Simulation summary

tetragonal BiSr2F2 in I4/mmm, (101) surface plane, 3.9 Å slab / SOGGA / DOS within ~0.2 eV of E_F 0.406 states/eV per atom
rhombohedral Zn3Sr in R-3m, (11-20) surface plane, 4.3 Å slab / hybrid DFT (HSE06) / computed band gap E_g 0.00 eV
Y2Pd5SiGe in P4mm / DFT (r2SCAN) / formation energy -0.94 eV atom⁻¹
cubic spinel In2CdO4, In-site Cu, 1/8 substitution / PBEsol+SOC / M_tot per cell 1.997 μ_B / maximum spin magnetic moment on a single atom 0.863 μ_B / largest single-atom μ_orb (magnitude) 0.082 μ_B
monoclinic K2RbFrBr2Cl2 in P2/m / LAK (remark: doubtful: it includes the strain energy of another functional's geometry) / formation energy -2.17 eV atom⁻¹
orthorhombic AlGa5As2Sb4 in Pmm2 / DFT (r2SCAN) / a 4.241 Å / b lattice parameter 4.242 Å / lattice parameter c 17.91 Å
triclinic Sr2B2S5 in P1, S-site P (site 5 of 5), 1/20 substitution / DFT (PBEsol) / computed energy gap between occupied and unoccupied states 0.663 eV
orthorhombic Al6P2As3Sb in Pmm2, neutral Al vacancy (site 6 of 6), periodic cell with 24 atoms / r²SCAN+D3(BJ)-ATM (remark: doubtful) / M_tot per cell 0.000 μ_B / maximum spin magnetic moment on a single atom 0.000 μ_B